Computed values

Within LAK, tetragonal AlGaCoPd (P4mm, #99) is found to have a net magnetic moment of 0.26 μB per atom.
Within DFT (r2SCAN), orthorhombic VRb3Si2O7 (Cmcm, #63) is found to have a net magnetic moment of 0.16 μB per atom.